zircon LuO4V by r²SCAN+rVV10 → volumetric mass density 6.35 g/cm3, energy above the convex hull of competing phases -196 meV per atom, cohesive energy per atom 6.78 eV per atom; vs measured: density = 6.23 g/cm³ (zircon type)
Cu11Ga4Zn (Cmm2, no. 35), (001) slab by RPBE (remark: on the CuGa side of (001), next to Cu) → RPBE energy barrier for dissociative chemisorption of H2(g) 0.93 eV, H2 dissociation TS energy (RPBE) 0.93 eV, E_ads(dissociated H2, adjacent fragments, RPBE) 0.53 eV
As2S7 (Imm2, no. 44) by r²SCAN+rVV10 → average volume per atom 25.8 Å^3/atom
Sc5HfSe8 (Immm), (101) surface, slab: large by RPBE → E_ad of H using RPBE 0.26 eV, E_ad of S using RPBE -0.66 eV, RPBE adsorption energy of H relative to that of S 0.92 eV